Compound; Symmetry; Case; experiment; Functional; Remark; Formation energy per atom [eV/atom]
In3SbAs2; Imm2; -; -; PET-OMat-S (machine-learned potential); -; -0.18
LaGeAs; I4̄m2, No. 119; -; -; LDA; -; -0.82
MgHfO₃; P4mm, No. 99; -; -; SevenNet-0 (machine-learned potential); -; -2.89
MoAs; P6₃/mmc, No. 194; -; -; LDA; doubtful: it includes the strain energy of another functional's geometry; -0.27
YAlO₃; R3̄c, No. 167; -; YAlO3 (perovskite, Pnma): formation enthalpy = -1813.4 kJ/mol (298 K); PBEsol; -; -3.39
ordered GaP₀.₅As₀.₅; Ima2, No. 46; -; -; r2SCAN; doubtful: it includes the strain energy of another functional's geometry; -0.47
33R-SiC; -; -; SiC (phase not stated): formation enthalpy = -65.3 kJ/mol (298 K, marked uncertain); PBE; -; -0.27
HfNbNi₂; P4/mmm, No. 123; -; -; PBEsol; -; -0.22
SrGaAl₂As; P3m1, No. 156; -; -; PBEsol; -; -0.39
ScAl₃O₆; R3̄, No. 148; -; -; PBEsol; -; -3.21
rock-salt AlSb; Fm-3m; -; AlSb (zincblende, F-43m): formation enthalpy = -50.4 kJ/mol (298.15 K); PBEsol; -; 0.02
kieserite-type MgH2SeO5; C2/c; -; MgH2SeO5 (phase not stated): formation enthalpy = -1294.4 kJ/mol, or -1.4906 eV/atom (298 K); SevenNet-l3i5 (machine-learned potential); -; -1.31
H₄NBr phase IV; -; -; H4NBr (solid, Pm-3m): formation enthalpy = -270.8 kJ/mol (298 K); PET-OMat-S (machine-learned potential); -; -0.62
Ga₄Al₃P₇; R3m, No. 160; R3m order with 43% unlike pairs; -; LAK; doubtful: it includes the strain energy of another functional's geometry; -0.66
Fe₂CoPt₂Ni₃; Pmm2, No. 25; -; -; r2SCAN; doubtful: it includes the strain energy of another functional's geometry; -0.21
LiCuZrS₃; Cmcm, No. 63; -; -; LDA; doubtful: it includes the strain energy of another functional's geometry; -1.31
GaAlSe₃; R32, No. 155; -; -; MACE-MPA-0+D3(BJ) (machine-learned potential); -; -0.63
RuCoAl₂; P4/mmm, No. 123; -; -; r2SCAN; -; -0.64
Fe₂GaSb; P2₁, No. 4; -; -; PBE; -; 0.11
ordered Mg₀.₂₅Zn₀.₇₅O; Cm, No. 8; -; -; LDA; doubtful: it includes the strain energy of another functional's geometry; -1.92
ordered W₀.₅Mo₀.₅S₀.₅Se₁.₅; P3m1, No. 156; -; -; LDA; doubtful: it includes the strain energy of another functional's geometry; -0.72
Ga2Al3As5; R3m; -; -; LDA; doubtful: it includes the strain energy of another functional's geometry; -0.40
Li₄InGe; P6̄m2, No. 187; -; -; PBEsol; doubtful: it includes the strain energy of another functional's geometry; -0.24
Ba2ScTaO6; P4/mmm; -; -; PBEsol; -; -3.24